Calculated properties

r2SCAN gives La2TeO6 [P2_12_12_1, #19] a density of 6.11 g/cm³, an energy above the convex hull of competing phases of -164 meV per atom and a cohesive energy Ec of 5.76 eV/atom. r2SCAN predicts that wurtzite-derived ZnSiN2 has a density of 4.91 g/cm³, an energy above the convex hull of competing phases of -206 meV per atom and a cohesive energy Ec of 4.90 eV/atom. r2SCAN predicts that ScCo2In [Pmma, #51] has a density of 6.96 g/cm³, an energy above the convex hull of competing phases of 4 meV per atom, a cohesive energy Ec of 4.25 eV/atom and a N(EF) of 0.54 per eV per atom. r2SCAN predicts that Au2InAl2Sn [Cmc2_1, #36] has a density of 9.35 g/cm³, an energy above the convex hull of competing phases of 58 meV per atom, a cohesive energy Ec of 3.57 eV/atom and a N(EF) of 0.20 per eV per atom.